Simulation summary

## KEuGe2O6 (space group C2/c)
r2SCAN results
me*[010]: 36 m₀

## Cs₂KO₆RbTe₂ (space group P-3m1)
r2SCAN results
formation energy from the elements: -1.63 eV per atom

## Mn2Pd6Ag (space group C2/m)
r2SCAN results
principal EFG component Vzz at the Mn site: -0.66 ×10²¹ V/m²
(Vxx − Vyy)/Vzz at the Mn site: 0.00
unsigned quadrupole coupling constant (QCC) of Mn: 5.27 MHz
highest Mn NQR frequency: 1.58 MHz
principal EFG component Vzz at the Ag site: -4.03 ×10²¹ V/m²
(Vxx − Vyy)/Vzz at the Ag site: 0.02

## Ac₂CsNaO₄ (space group Cmcm)
r2SCAN results
principal EFG component Vzz at the Cs site: 6.12 ×10²¹ V/m²
(Vxx − Vyy)/Vzz at the Cs site: 0.37
unsigned quadrupole coupling constant (QCC) of Cs: 0.508 MHz
highest Cs NQR frequency: 0.107 MHz
principal EFG component Vzz at the Na site: 1.83 ×10²¹ V/m²
(Vxx − Vyy)/Vzz at the Na site: 0.63